Q: What does r²SCAN on HSE06 geometries give for the (H_i + Al_Si) complex in sinoite (Si2N2O) (charge +1, spin 1/2, about C1 symmetry, nucleus: Al with 1 O at 1.68 Å and 3 N at 1.78 to 1.93 Å, part of the defect, 1.88 Å from the atom with the most spin)?
A: The local spin population from Voronoi analysis is -0.005 electrons.

Q: What does LDA give for perovskite (SrTiO3)_4 containing 1 substitutional Hf at Ti positions ((110) film, -2% epitaxial strain, P1 structure, pseudocubic cell with a ≤ b) (remark: the same calculation in r2SCAN+rVV10 missed its lab check; for one orientation of the dopants; the cell is polar, so this may be a frozen ferroelectric's response; r2SCAN+rVV10 missed a lab check of how strain shifts anatase's soft mode; omits the quantum motion that keeps real SrTiO3 non-polar)?
A: The soft TO mode frequency for E ∥ a is 74 cm^-1, the soft-mode frequency ωs in the b direction is 74 cm^-1, the wavenumber of the soft transverse optical phonon polarised along c is 74 cm^-1, the fraction of the a-axis ionic permittivity due to the soft mode is 0.15, the soft-mode dielectric strength normalised to the sum over all polar phonons (E ∥ b) is 0.29 and the fraction of the c-axis ionic permittivity due to the soft mode is 0.54.

Task: estimate the ωB97M-V//r²SCAN+rVV10 result for pyrrole adsorbed on amorphous Si3N4 with 4.3 NH2 and 4.3 NH per nm² (1.16 nm² cell) (remark: not checked against measurements; one patch of a glass that a learned potential made; the slab has a lower form).
Answer: molecular E_ads, negative for exothermic adsorption -0.80 eV

Task: estimate the HSEsol result for the Mg_Al defect in theta-Al2O3 [C2/m, monoclinic] (lowest-energy configuration for each charge state) (remark: not checked against measurements).
Answer: (1-/0) defect level above the top of the valence band 0.51 eV, pressure coefficient of the (0/-1) transition level relative to the valence band maximum -4 meV/GPa and d(EC − ET)/dp, 0/-1 level 49 meV/GPa
In the lab, Al2O3 (phase not stated) shows a defect level above the valence band of 0.7 eV (for Mg, acceptor on Al site, hole release energy).

Q: What does r²SCAN ΔSCF on r²SCAN+rVV10 geometries give for a C atom (in C2H6Si; bonded to 3 H and Si; one of 2 alike) of the adsorbed product of the step O-SiMe2(NMe2)* + H → O-SiMe2* + HNMe2 (earlier: SiMe2(NMe2)2 binds at O-H and loses NMe2 as HNMe2) on α-cristobalite SiO2(101) with 4.9 single silanols per nm² (coverage 0.61 per nm²) (remark: not checked against measurements; the product may have lower forms)?
A: The ΔBE(C 1s) relative to C bonded to 3 H and 1 Si in Me2Si(NMe2)2(g) is 0.42 eV, the C 1s XPS binding energy shift due to initial-state effects, relative to C attached to 3 H and Si in bis(dimethylamino)dimethylsilane (BDMADMS) vapor is 0.95 eV and the screening contribution to ΔBE(C 1s) relative to C bonded to 3 H and Si in gaseous (CH3)2Si[N(CH3)2]2 is -0.53 eV.

Q: What does r²SCAN+rVV10 give for La/Nb co-doped tetragonal ZrO2 (P42/nmc) with 6.25% La and 6.25% Nb on the cation sites (epitaxially strained to the (001) plane of the polar phase at 0% biaxial strain, in its own lowest-energy orientation, single Zr28La2Nb2O64 SQS)?
A: The O effective coordination number is 3.0 and the average bond length of O is 2.137 Å.

Q: What does PBE0-D3(BJ) give for the gas-phase reaction AlCl3(NH3) → AlCl3 + NH3?
A: The Al-N bond distance to the departing ligand in the reactant complex is 1.994 Å, the total Mayer-Wiberg bond order to the leaving ligand is 0.41, the relaxed force constant of the breaking bond is 146 N/m, the net Bader charge on the leaving group in the reactant is 0.04 e and the electronic dissociation energy to frozen fragments is 196 kJ mol⁻¹.

Q: What does harmonic transition-state theory on rev-vdW-DF2 give for CHNC(CH3)NC(ads) → CH3C(N)NC(ads) + CH(ads) on Ir(111) (remark: this method missed its lab check on barriers)?
A: The log10 of the rate constant of the forward reaction in s⁻¹ at 200 °C is -2.0, the log10 of the rate constant of the forward reaction in s⁻¹ at 300 °C is 0.8, the log10 of the rate constant of the forward reaction in s⁻¹ at 400 °C is 2.7 and the log10 kb (s⁻¹ per site, unit coverages) at 300 °C is 0.6.

Task: estimate the ωB97M-V//ωB97X-D3(BJ) result for the gas-phase dissociation TiCl3(NMe2)⁻ → TiCl3 + NMe2⁻ (remark: not checked against measurements).
Answer: dissociation energy (T = 0 K) 4.76 eV

Task: estimate the r2SCAN result for antipolar orthorhombic Pbca ZrO2 with a calcium cation fraction of 3.12% and a compensating oxygen-vacancy concentration of 1.56% of O sites (epitaxially strained to the (111) plane of the polar phase at +1% biaxial strain, in its own lowest-energy orientation, single Zr31CaO63 SQS) (remark: not checked against measurements).
Answer: energy difference from the polar Pca2_1 film, E − E_film(Pca2_1) -2.6 meV per formula unit

Task: estimate the RPBE on rescaled r²SCAN geometries result for a free-standing 0.75 nm thick (101) film of CuAl2 [I4/mcm] (12 atomic layers, both faces Al-terminated and cut 0.34 Å above the next Cu layer, with 4.3 H atoms/nm² adsorbed in an ordered layer on the top face, 300 K, current along [010]) (remark: not checked against measurements).
Answer: ballistic Landauer conductance per unit width at μ − EF = -0.2 eV 5.28 G₀/nm, ballistic Landauer conductance per unit width at μ − EF = -0.1 eV 4.64 G₀/nm, ballistic Landauer conductance per unit width at μ − EF = +0.1 eV 5.45 G₀/nm and ballistic Landauer conductance per unit width at μ − EF = +0.2 eV 5.52 G₀/nm

Q: What does PBEsol on rescaled r²SCAN geometries give for (111) cleavage through a layer of substitutional Hf on Al sites in Al [Fm-3m, cubic] (3.63 Hf atoms/nm² (1 per 4 primitive surface cells), charge-neutral supercell, cleaved between atomic layers 2.30 Å apart) (remark: the same calculation in r2SCAN missed its lab check)?
A: The segregation energy per Hf atom from the bulk to the relaxed fracture surface (negative for an embrittler) is 0.41 eV and the change in relaxed work of separation ΔW_sep/W_sep,0 relative to the pure crystal is 11.9 %.

Task: estimate the r²SCAN molecular dynamics result for one impact of a neutral 25 eV Ar atom on bare Si(100) p(2x2) slab with tilted dimers (impact along the surface normal, target point offset 0.1 Å from the highest Si, initial lateral distances 0.10 Å to top Si and 1.82 Å to subsurface Si (1.4 Å deep), substrate temperature 0 K, depths referenced to the highest host atom, positive inward) (remark: one trajectory, not a mean).
Answer: slab KE at t = 1.2 fs 0.00 eV, slab KE at t = 7.1 fs 0.00 eV, slab KE at t = 13.1 fs 0.02 eV, slab KE at t = 19.2 fs 0.30 eV, slab KE at t = 26.4 fs 7.34 eV and slab KE at t = 28 fs 11.26 eV

Q: What does rev-vdW-DF2 give for the reaction CH3N(CH3)CH2C(CH3)(O)O* + O* → CH3N(CH2)CH2C(CH3)(O)O* + OH* on Cu(111)?
A: The length of the breaking C-H bond in the transition state is 1.38 Å, the H–O distance in the transition state, forming bond is 1.19 Å, the magnitude of the TS imaginary frequency with the slab atoms held fixed is 1132 cm^-1, the q_ads(TS), net Bader charge is -1.59 e and the change in forward activation energy on including zero-point energy is -0.21 eV.

Q: What does PBEsol on r²SCAN geometries give for the arsenic recoil atom in GaAs [F-43m, cubic] (144-atom simulation box at 0 K, one trajectory at recoil energy 15.7 eV, 4 bonded Ga neighbours, knock-on along [0.17 -1 0.01] at 48° to the direction towards one of them, Ga atom 4.4 Å forward along the recoil axis and 1.6 Å off it) (remark: not checked against measurements)?
A: The E_stored (relaxed defect configuration) is 6.49 eV.

Task: estimate the r2SCAN result for an O atom (bonded to 2 In, 1 Ga and 1 Zn; 2.74 Å from the defect) at an O vacancy (charge 0; the missing O was bonded to 2 In and 2 Zn; nearest metals In at 1.8 Å, In at 2.2 Å, Zn at 2.5 Å and Zn at 2.6 Å) in low-density amorphous structure of InGaZnO4 at 5.24 grams per cubic centimetre (remark: not checked against measurements; a learned potential made the glass; with the core hole its sign may differ).
Answer: ΔEB(O 1s, initial state) with respect to the pristine-film O average 1.18 eV and initial-state oxygen 1s core-electron binding energy minus that of the same atom without the defect 0.04 eV

Q: What does r2SCAN give for 90° Shockley partials in GaP [F-43m, cubic] (Burgers vector 1/6⟨112⟩, line along ⟨110⟩, glide plane (111), core structure: glide set, with the double-period reconstruction, dipole array with cores 19 Å apart) (remark: not checked against measurements)?
A: The minimum bond angle at the P core is 93 degrees, the max. bond angle, P dislocation core is 133 degrees, the lower bound of the signed atomic volume change (Voronoi, vs. bulk) at the phosphorus core is -6.4 % and the upper limit of the per-atom Voronoi volume change with respect to the perfect crystal, P core is 6.7 %.

Q: What does LAK ΔSCF on r²SCAN geometries give for a Ga atom (neighbours O at 1.82, 1.87 and 1.89 Å; H at 1.57 Å; nearest metal Ga at 2.85 Å; 1.57 Å from the defect) at an O vacancy holding one H (charge +1; as H on metal; the missing O was bonded to 2 Ga and 1 Zn; nearest metals Ga at 1.8 Å, Zn at 2.0 Å, Ga at 2.5 Å, Zn at 3.1 Å and Ga at 3.3 Å) in amorphous oxide of Ga and Zn in the atomic ratio 2:1 (remark: not checked against measurements; a learned potential made the glass; without the cell's charged background, about 0.2 eV higher per unit of positive charge)?
A: The ΔBE(Ga 2p) relative to the Ga mean in the defect-free film is -0.06 eV.

Task: estimate the CCSD(T)//ωB97X-D3(BJ) result for dissociative ionization of gaseous BBr2I into BBr2 + I⁺ + 2 e⁻ by electron impact (remark: not checked against measurements).
Answer: 0 K thermochemical limit for the reaction 13.58 eV

Task: estimate the r2SCAN result for Pca2₁ HfO2 with 12.5% Y on cation sites, compensated by vacancies on 3.12% of O sites (fully relaxed, one Hf28Y4O62 special quasirandom structure (SQS), single-domain, x_1 along the long axis and x_3 along P, with P referenced to fluorite) (remark: not checked against measurements).
Answer: piezoelectric tensor component e33 -0.67 C m⁻², piezoelectric tensor component e31 -0.60 C m⁻², piezoelectric tensor component e32 -1.04 C m⁻², piezoelectric tensor component e15 0.08 C m⁻² and piezoelectric tensor component e24 0.63 C m⁻²

Task: estimate the transition-state theory on r²SCAN+rVV10 result for one NO molecule in Si4O5N2 with an amorphous structure (at one cell's bottleneck, in a ring of 7 Si, 4 N and 3 O atoms, centred 1.99 Å from the nearest atom of the undisturbed glass, closest contact N to N 2.38 Å) (remark: not checked against measurements; a learned potential made the glass; the search can miss sites where the gas takes an electron or reacts; uncertain by an order of magnitude or more; a real film may be far more permeable).
Answer: log10 P at 25 °C for that cell (dilute-gas permeability P in mol/(m·s·Pa)) -32.1, log10 P at 200 °C for that cell (dilute-gas permeability P in mol/(m·s·Pa)) -26.0, log10 P at 400 °C for that cell (dilute-gas permeability P in mol/(m·s·Pa)) -22.9 and log10 P at 900 °C for that cell (dilute-gas permeability P in mol/(m·s·Pa)) -19.6

Q: What does rev-vdW-DF2 give for the surface reaction CH2C(O)CHC(C)O(ads) + O(ads) → CH2C(O)CC(C)O(ads) + OH(ads) on Mo(321) (remark: not checked against measurements)?
A: The surface reaction energy ΔE, each adsorbate in its own cell is 0.74 eV.

Q: What does ωB97M-V//ωB97X-D3(BJ) give for NSi2H6 neutral loss (SiH3(NSi2H6)⁻ → SiH3⁻, gas phase) (remark: not checked against measurements; the ion is at best metastable)?
A: The dissociation energy (T = 0 K) is 2.50 eV.

Q: What does PBE0-D3(BJ) give for gaseous SnH3(OtBu)?
A: The permanent electric dipole moment is 1.18 D, the HOMO level is -7.39 eV, the theoretical HOMO-LUMO separation is 6.99 eV, the ZPE correction to the electronic energy is 382.1 kJ mol⁻¹, the standard molar entropy at 298 K is 400 J/(mol K) and the harmonic frequency of the strongest IR band is 1932 cm^-1.

Task: estimate the harmonic transition-state theory on RPBE//rev-vdW-DF2 result for the reaction Ru(tmm)(CO)3* → Ru(CO)3* + tmm* on Ru(0001) precovered with 5.0 O per nm² (1.59 nm² cell, tmm: trimethylenemethane) (remark: DFT didn't follow the whole path; may be too fast, as any rise to the separated fragments isn't counted).
Answer: log10 of the rate constant of the forward reaction in s⁻¹ at 200 °C 4.7, log10 of the rate constant of the forward reaction in s⁻¹ at 300 °C 6.1, log10 of the rate constant of the forward reaction in s⁻¹ at 400 °C 7.1 and log₁₀ of the reaction probability per gas-surface collision at 300 °C, without blocking by the layer -11.9

Q: What does ωB97M-V//ωB97X-D3(BJ) give for the gas-phase ion-pair formation e⁻ + TiCl2Br → TiClBr⁺ + Cl⁻ + e⁻ (remark: not checked against measurements)?
A: The 0 K thermochemical limit for the reaction is 8.89 eV.

Task: estimate the CCSD(T)//PBE0-D3(BJ) result for the gas-phase reaction RhCp(CO)(CNMe) → RhCp(CNMe) + CO (CNMe: methyl isocyanide) (remark: not checked against measurements; a ground state's spin is unsure).
Answer: bond dissociation enthalpy (BDE) at 298 K 243.0 kJ mol⁻¹

Q: What does r²SCAN with HSE06 band edges give for the Co_Ga defect in ordered Ga0.125Al0.875N [Cm, monoclinic] (ordered alloy, chemical potentials referenced to the elemental phases) (remark: not checked against measurements)?
A: The formation energy ΔEf with the Fermi level at the center of the bandgap is 2.54 eV and the equilibrium charge state for a mid-gap Fermi level is -1 e.

Q: What does r²SCAN+rVV10 give for the 180° domain wall on the (31-40) plane in wurtzite MgS (IDB* with kinks 3.5 u.c. apart, migration step = shift of the existing kinks) (remark: not checked against measurements)?
A: The domain-wall energy is 101.4 mJ/m², the Peierls barrier of the domain wall per unit area is 50.2 mJ/m², the activationless field for motion of the whole domain wall at 0 K is 19 MV/cm and the polarization jump across the domain wall is 109.3 μC/cm2.

Q: What does r2SCAN give for an In atom (with a share of the trapped electrons; neighbours O at 2.05, 2.10, 2.24 and 2.38 Å; nearest metal In at 2.89 Å; 2.71 Å from the defect) at interstitial H (charge -1; as a hydroxyl; nearest metals In at 2.7 Å, In at 2.7 Å, In at 2.8 Å, In at 3.0 Å and In at 3.1 Å) in amorphous In2O3 (remark: a learned potential made the glass; it may ionize in a larger cell; metals trap two of the electrons, and in HSE06 such forms are almost never as stable as charge +1)?
A: The defect-induced increase in the s-electron population of the atom's sphere is 0.08.

Task: estimate the r²SCAN on r²SCAN+rVV10 geometries result for the reaction Y-O + H2O → Y-OH + H-O of one molecule with one Y-O bond in Y2Si2O7 with an amorphous structure (at one 2.32 Å bond chosen for a low-lying TS, where the attacked Y has 8 O neighbors and the leaving O has 1 Si and 2 Y, at 100° and 163° to the bond) (remark: the same calculation in r2SCAN+rVV10 missed its lab check on reaction energies; a learned potential made the glass; other bonds change too; the search is unsure in glasses with a metal; the attacked bond doesn't fully break).
Answer: energy of reaction from the separated gas molecule and glass, negative when energetically favored -1.26 eV

Q: What does ωB97M-V/SMD//B3LYP-D4 with no outer waters give for the aqueous conversion of [Zn(C2H6O7P2)(H2O)4] (octahedral, singlet, ligand bound by 2 phosphoryl O, protonated at alcohol O and phosphoryl O ×2) to [Zn(C2H6O7P2)(H2O)3] (trigonal bipyramidal, singlet, ligand bound by 2 phosphoryl O, protonated at alcohol O and phosphoryl O ×2) (balanced by liquid water; ligand, in any protonation state: 1-hydroxyethane-1,1-diphosphonate) (remark: not checked against measurements)?
A: The Gibbs energy change under standard-state conditions at 25 °C is -2.7 kJ mol⁻¹.